DFT results

Crystal & Space group & Method & Result \\
\hline
Rb$_{2}$Pu$_{3}$VO$_{12}$ & C2/m & r2SCAN+U & E above hull 167 meV atom⁻¹; ρ 6.10 g/cm3 \\
TiTaPt$_{6}$ & P4/mmm & DFT (r2SCAN) & distance between nearest platinum atoms 2.79 Å; shortest Ta–Pt distance 2.79 Å; shortest Ti–Pt distance 2.79 Å \\
HfFe$_{2}$Al$_{10}$ & Cmcm & DFT (r2SCAN) & bare Drude plasma energy 1.83 eV; lowest principal unscreened plasma frequency 1.74 eV; energy of the lowest-lying plasmon 17.58 eV; solar absorptance α$_{s}$ (opaque) 41 %; luminous transmittance of a 10 nm thick film 14 %; width of the hyperbolic frequency range 0.00 eV \\
AuLa$_6$NPt$_2$ & P2$_1$/c, No. 14 & DFT (r2SCAN) & Drude plasma frequency 1.77 eV; v$_{F}$,rms 2.01 ×10⁵ m/s; ρλ 34.3 ×10⁻¹⁶ Ω m²; minimum plasma frequency 1.61 eV; maximum plasma frequency 1.98 eV; resistivity–mean free path product along the best axis 29.0 ×10⁻¹⁶ Ω m² \\
Zr4NiPd & P4/mcc & DFT (r2SCAN) & mean Bader charge on zirconium atoms 0.78 e; mean Bader charge on nickel atoms -1.62 e; mean Bader charge on palladium atoms -1.51 e \\
CsPb2GaF8 & P-1 & DFT (r2SCAN) & formation energy -2.75 eV atom⁻¹ \\
BaThBr$_{6}$ & Pmma & r2SCAN+rVV10 & elastic constant C$_{44}$ 7.7 GPa; elastic constant C$_{55}$ 5.5 GPa; elastic constant C$_{66}$ 25.0 GPa \\
MnIrSi & P$\bar{6}$2m & DFT (r2SCAN) & calculated band-gap energy 0.00 eV \\